Within PBE0, C$_{O}$-C$_{O}$ in monoclinic HfO$_2$ (P2$_1$/c, No. 14) (remark: a level of C_O–C_O may be missing) is found to have a binding energy (> 0 is attractive) for (C$_{O}$–C$_{O}$)$^{••}$ formed from C$_{O}^{•}$ + C$_{O}^{•}$ of 6.25 eV, a binding energy (> 0 is attractive) for (C$_{O}$–C$_{O}$)$^{•}$ formed from C$_{O}^{×}$ + C$_{O}^{•}$ of 5.80 eV, a binding energy (> 0 is attractive) for (C$_{O}$–C$_{O}$)$^{×}$ formed from C$_{O}$′ + C$_{O}^{•}$ of 4.98 eV, a binding energy (> 0 is attractive) for (C$_{O}$–C$_{O}$)′ formed from C$_{O}$′′ + C$_{O}^{•}$ of 3.81 eV, a binding energy (> 0 is attractive) for (C$_{O}$–C$_{O}$)′′ formed from C$_{O}$′ + C$_{O}$′ of 2.52 eV and a binding energy (> 0 is attractive) for (C$_{O}$–C$_{O}$)′′′′ formed from C$_{O}$′′ + C$_{O}$′′ of -1.09 eV. Within PBE0, S$_{O}$-Na$_{i}$ in alpha-quartz SiO$_2$ (remark: S_O–Na_i(+3) may not be converged; the host may rearrange around S_O–Na_i(+3); S_O(+2) may not be converged; the host may rearrange around S_O(+2)) is found to have a binding energy (> 0 is attractive) for (S$_{O}$–Na$_{i}$)$^{•••}$ formed from S$_{O}^{••}$ + Na$_{i}^{•}$ of -1.75 eV. Within HSE, As on N's site next to C on N's site in wurtzite GaN (P63mc) is found to have a binding energy (> 0 is attractive) for Fermi level in the middle of the gap of 0.00 eV, a binding energy (> 0 is attractive) for Fermi level at the conduction band minimum of 0.00 eV and a binding energy (> 0 is attractive) for neutral pair from neutral constituents of 0.66 eV. V$_{O}$-H$_{i}$ in hexagonal GeO$_2$ was studied in HSE (remark: v_O–H_i(+3) may not be converged), where its binding energy (> 0 is attractive) for Fermi level at the host's own trapped hole's level equals -0.78 eV. Within HSE, B on C's site next to Mg on Si's site in 4H-SiC (P63mc) (remark: B_C–Mg_Si(+3) can rearrange into a lower defect; B_C–Mg_Si can rearrange into a lower defect) is found to have a binding energy (> 0 is attractive) for (B$_{C}$–Mg$_{Si}$)$^{•••}$ formed from B$_{C}^{•}$ + Mg$_{Si}^{•}$ + h⁺ of 3.13 eV. Within HSE, Al$_{Hf}$-C$_{O}$ in ordered Hf$_{0.5}$Zr$_{0.5}$O$_2$ (Pc, No. 7) (ordered alloy structure) (remark: the host may rearrange around Al_Hf–C_O(+5); Al_Hf–C_O(+5) may not be converged; the host may rearrange around Al_Hf(+1); the host may rearrange around C_O(+6); C_O(+6) may not be converged) is found to have a binding energy (> 0 is attractive) for Fermi level at the host's own trapped hole's level of 2.27 eV. S$_{P}$-S$_{P}$ in zinc blende GaP was studied in HSE, where its binding energy (> 0 is attractive) for (S$_{P}$–S$_{P}$)$^{••}$ formed from S$_{P}^{•}$ + S$_{P}^{•}$ equals -0.33 eV. C on N's site next to Si on N's site in beta-Si3N4 (P63/m) was studied in PBE0 (remark: the host may rearrange around C_N–Si_N(+2)), where its binding energy (> 0 is attractive) for (C$_{N}$–Si$_{N}$)$^{••}$ formed from C$_{N}^{•}$ + Si$_{N}^{•}$ equals 0.96 eV. F on O's site next to Sc on Zr's site in monoclinic ZrO2 (P21/c) was studied in HSE, where its binding energy (> 0 is attractive) for Fermi level in the middle of the gap equals 0.47 eV, its binding energy (> 0 is attractive) for Fermi level at the conduction band minimum equals 0.33 eV and its binding energy (> 0 is attractive) for neutral pair from neutral constituents equals 4.96 eV. Within HSE, F$_{O}$-V$_{O}$ in beta-Ga$_2$O$_3$ is found to have a binding energy (> 0 is attractive) for Fermi level at the host's own trapped hole's level of -0.70 eV, a binding energy (> 0 is attractive) for Fermi level in the middle of the gap of -0.70 eV, a binding energy (> 0 is attractive) for Fermi level at the conduction band minimum of 0.33 eV and a binding energy (> 0 is attractive) for neutral pair from neutral constituents of 0.33 eV. Within HSE, As$_{B}$-V$_{B}$ in cubic BAs is found to have a binding energy (> 0 is attractive) for Fermi level at the valence band maximum of 0.74 eV, a binding energy (> 0 is attractive) for Fermi level in the middle of the gap of 2.21 eV, a binding energy (> 0 is attractive) for Fermi level at the conduction band minimum of 1.61 eV and a binding energy (> 0 is attractive) for neutral pair from neutral constituents of 2.57 eV. Ge$_{Si}$-F$_{i}$ in diamond cubic Si was studied in HSE, where its binding energy (> 0 is attractive) for Fermi level at the valence band maximum equals -0.01 eV, its binding energy (> 0 is attractive) for Fermi level in the middle of the gap equals -0.01 eV, its binding energy (> 0 is attractive) for Fermi level at the conduction band minimum equals 0.06 eV and its binding energy (> 0 is attractive) for neutral pair from neutral constituents equals -0.01 eV. Te on As's site next to Te on As's site in zinc-blende GaAs (F-43m) was studied in HSE, where its binding energy (> 0 is attractive) for Fermi level at the valence band maximum equals -0.29 eV, its binding energy (> 0 is attractive) for Fermi level in the middle of the gap equals -0.29 eV, its binding energy (> 0 is attractive) for Fermi level at the conduction band minimum equals -0.29 eV and its binding energy (> 0 is attractive) for neutral pair from neutral constituents equals -0.29 eV. Li$_{Zn}$-V$_{In}$ in InGaZnO$_4$ (P2/m, No. 10) (ordered alloy structure) was studied in HSE (remark: the host may rearrange around Li_Zn–v_In(-1); Li_Zn–v_In can rearrange into a lower defect; the host may rearrange around v_In(0)), where its binding energy (> 0 is attractive) for (Li$_{Zn}$–V$_{In}$)′ formed from Li$_{Zn}$′ + V$_{In}^{×}$ equals 0.52 eV. Within HSE, Si$_{Sc}$-Si$_{Sc}$ in cubic Sc$_2$O$_3$ (Ia$\bar{3}$, No. 206) is found to have a binding energy (> 0 is attractive) for (Si$_{Sc}$–Si$_{Sc}$)$^{•••}$ formed from Si$_{Sc}^{•}$ + Si$_{Sc}^{•}$ + h⁺ of 0.65 eV, a binding energy (> 0 is attractive) for (Si$_{Sc}$–Si$_{Sc}$)$^{••}$ formed from Si$_{Sc}^{•}$ + Si$_{Sc}^{•}$ of 0.22 eV, a binding energy (> 0 is attractive) for (Si$_{Sc}$–Si$_{Sc}$)$^{×}$ formed from Si$_{Sc}$′ + Si$_{Sc}^{•}$ of 0.58 eV and a binding energy (> 0 is attractive) for (Si$_{Sc}$–Si$_{Sc}$)′′ formed from Si$_{Sc}$′ + Si$_{Sc}$′ of 0.55 eV. Al$_{Si}$-B$_{Si}$ in hafnon (HfSiO$_4$) was studied in HSE (remark: the host may rearrange around Al_Si–B_Si(+1); Al_Si–B_Si can rearrange into a lower defect), where its binding energy (> 0 is attractive) for (Al$_{Si}$–B$_{Si}$)$^{•}$ formed from Al$_{Si}^{×}$ + B$_{Si}^{•}$ equals 0.53 eV. Ga on Sn's site next to Nb on Sn's site in rutile SnO2 (P42/mnm) was studied in HSE, where its binding energy (> 0 is attractive) for Fermi level at the valence band maximum equals -0.13 eV, its binding energy (> 0 is attractive) for Fermi level in the middle of the gap equals 0.57 eV, its binding energy (> 0 is attractive) for Fermi level at the conduction band minimum equals 0.57 eV and its binding energy (> 0 is attractive) for neutral pair from neutral constituents equals 2.73 eV. As on Si's site next to P on Ge's site in zinc-blende SiGe (F-43m) (an ordered alloy) was studied in r²SCAN (remark: As_Si–P_Ge(+2) can rearrange into a lower defect; As_Si–P_Ge can rearrange into a lower defect), where its binding energy (> 0 is attractive) for (As$_{Si}$–P$_{Ge}$)$^{••}$ formed from As$_{Si}^{•}$ + P$_{Ge}^{•}$ equals -0.69 eV. Mo$_{In}$-F$_{i}$ in cubic In$_2$O$_3$ was studied in r²SCAN (remark: F_i can rearrange into a lower defect), where its binding energy (> 0 is attractive) for (Mo$_{In}$–F$_{i}$)$^{•}$ formed from Mo$_{In}^{••}$ + F$_{i}$′ equals 0.97 eV and its binding energy (> 0 is attractive) for (Mo$_{In}$–F$_{i}$)$^{×}$ formed from Mo$_{In}^{•}$ + F$_{i}$′ equals 0.69 eV. Nb$_{Ti}$-H$_{i}$ in rutile (TiO$_2$) was studied in HSE (remark: sensitive to the host's soft mode), where its binding energy (> 0 is attractive) for (Nb$_{Ti}$–H$_{i}$)$^{••}$ formed from Nb$_{Ti}^{•}$ + H$_{i}^{•}$ equals 0.00 eV and its binding energy (> 0 is attractive) for (Nb$_{Ti}$–H$_{i}$)$^{×}$ formed from Nb$_{Ti}^{×}$ + H$_{i}^{×}$ equals -0.01 eV. Within HSE, Ca$_{Al}$-Si$_{Al}$ in w-AlN is found to have a binding energy (> 0 is attractive) for (Ca$_{Al}$–Si$_{Al}$)$^{••}$ formed from Ca$_{Al}^{•}$ + Si$_{Al}^{•}$ of -0.08 eV, a binding energy (> 0 is attractive) for (Ca$_{Al}$–Si$_{Al}$)$^{•}$ formed from Ca$_{Al}^{×}$ + Si$_{Al}^{•}$ of 0.35 eV and a binding energy (> 0 is attractive) for (Ca$_{Al}$–Si$_{Al}$)$^{×}$ formed from Ca$_{Al}$′ + Si$_{Al}^{•}$ of 0.69 eV. Within HSE, Al$_{C}$-B$_{C}$ in cubic diamond (C) is found to have a binding energy (> 0 is attractive) for (Al$_{C}$–B$_{C}$)$^{•}$ formed from Al$_{C}^{•}$ + B$_{C}$′ + h⁺ of 2.32 eV, a binding energy (> 0 is attractive) for (Al$_{C}$–B$_{C}$)$^{×}$ formed from Al$_{C}^{•}$ + B$_{C}$′ of 2.27 eV, a binding energy (> 0 is attractive) for (Al$_{C}$–B$_{C}$)′ formed from Al$_{C}^{×}$ + B$_{C}$′ of 0.13 eV and a binding energy (> 0 is attractive) for (Al$_{C}$–B$_{C}$)′′ formed from Al$_{C}$′ + B$_{C}$′ of -3.09 eV. C on P's site next to a vacancy of P in zinc-blende InP (F-43m) was studied in HSE, where its binding energy (> 0 is attractive) for Fermi level at the valence band maximum equals 0.91 eV, its binding energy (> 0 is attractive) for Fermi level in the middle of the gap equals 0.47 eV, its binding energy (> 0 is attractive) for Fermi level at the conduction band minimum equals -0.07 eV and its binding energy (> 0 is attractive) for neutral pair from neutral constituents equals 1.69 eV. F$_{O}$-Mg$_{Al}$ in alpha-Al$_2$O$_3$ (R$\bar{3}$c, No. 167) was studied in HSE, where its binding energy (> 0 is attractive) for Fermi level at the valence band maximum equals 0.10 eV, its binding energy (> 0 is attractive) for Fermi level in the middle of the gap equals 0.78 eV, its binding energy (> 0 is attractive) for Fermi level at the conduction band minimum equals -0.12 eV and its binding energy (> 0 is attractive) for neutral pair from neutral constituents equals 8.14 eV. Within PBE0, N$_{O}$-N$_{O}$ in ZrSiO$_4$ (I4$_1$/amd, No. 141) is found to have a binding energy (> 0 is attractive) for (N$_{O}$–N$_{O}$)$^{•}$ formed from N$_{O}^{×}$ + N$_{O}^{•}$ of 2.50 eV, a binding energy (> 0 is attractive) for (N$_{O}$–N$_{O}$)$^{×}$ formed from N$_{O}^{×}$ + N$_{O}^{×}$ of 1.41 eV and a binding energy (> 0 is attractive) for (N$_{O}$–N$_{O}$)′′ formed from N$_{O}$′ + N$_{O}$′ of -0.34 eV. N$_{O}$-Si$_{Y}$ in cubic Y$_2$O$_3$ (Ia$\bar{3}$, No. 206) was studied in r²SCAN, where its binding energy (> 0 is attractive) for (N$_{O}$–Si$_{Y}$)$^{••••}$ formed from N$_{O}^{•••}$ + Si$_{Y}^{•}$ equals 1.48 eV, its binding energy (> 0 is attractive) for (N$_{O}$–Si$_{Y}$)$^{•••}$ formed from N$_{O}^{••}$ + Si$_{Y}^{•}$ equals 1.25 eV, its binding energy (> 0 is attractive) for (N$_{O}$–Si$_{Y}$)$^{••}$ formed from N$_{O}^{•}$ + Si$_{Y}^{•}$ equals 1.35 eV, its binding energy (> 0 is attractive) for (N$_{O}$–Si$_{Y}$)$^{•}$ formed from N$_{O}^{×}$ + Si$_{Y}^{•}$ equals 0.86 eV, its binding energy (> 0 is attractive) for (N$_{O}$–Si$_{Y}$)$^{×}$ formed from N$_{O}$′ + Si$_{Y}^{•}$ equals 0.96 eV and its binding energy (> 0 is attractive) for (N$_{O}$–Si$_{Y}$)′′ formed from N$_{O}$′ + Si$_{Y}$′ equals 0.52 eV. Within HSE, F$_{O}$-V$_{Si}$ in sinoite (Si$_2$N$_2$O) (remark: the host may rearrange around v_Si(-2); v_Si can rearrange into a lower defect) is found to have a binding energy (> 0 is attractive) for Fermi level in the middle of the gap of 4.26 eV. Ga$_{Zn}$-V$_{Zn}$ in wurtzite ZnO (P6$_3$mc, No. 186) was studied in PBE0, where its binding energy (> 0 is attractive) for (Ga$_{Zn}$–V$_{Zn}$)$^{•}$ formed from Ga$_{Zn}^{•}$ + V$_{Zn}^{×}$ equals 0.43 eV, its binding energy (> 0 is attractive) for (Ga$_{Zn}$–V$_{Zn}$)$^{×}$ formed from Ga$_{Zn}^{•}$ + V$_{Zn}$′ equals 0.75 eV and its binding energy (> 0 is attractive) for (Ga$_{Zn}$–V$_{Zn}$)′ formed from Ga$_{Zn}^{•}$ + V$_{Zn}$′′ equals 1.06 eV. S$_{N}$-V$_{N}$ in c-BN was studied in HSE (remark: S_N–v_N(-2) can rearrange into a lower defect; S_N–v_N(-2) has rearranged away from the named sites; S_N–v_N can rearrange into a lower defect; v_N can rearrange into a lower defect), where its binding energy (> 0 is attractive) for (S$_{N}$–V$_{N}$)′′ formed from S$_{N}^{•}$ + V$_{N}$′ + 2 e⁻ equals 3.75 eV. Within HSE, Cl$_{S}$-H$_{i}$ in 2H-WS$_2$ is found to have a binding energy (> 0 is attractive) for (Cl$_{S}$–H$_{i}$)$^{••}$ formed from Cl$_{S}^{•}$ + H$_{i}^{•}$ of -0.28 eV, a binding energy (> 0 is attractive) for (Cl$_{S}$–H$_{i}$)$^{×}$ formed from Cl$_{S}^{×}$ + H$_{i}^{×}$ of 1.08 eV and a binding energy (> 0 is attractive) for (Cl$_{S}$–H$_{i}$)′ formed from Cl$_{S}^{×}$ + H$_{i}$′ of 0.95 eV.